Calculated properties

1. trigonal CsAgSnCl6 in P312, Cu_i (q = 0) center, 27-atom cell, from the pure elements: PBEsol formation energy 1.0 eV
2. cubic K2FeO6I in Fm-3m, Fe_I (q = 0) center, 40-atom cell, from the pure elements: r²SCAN+rVV10 (remark: not the ground state) formation energy 0.0 eV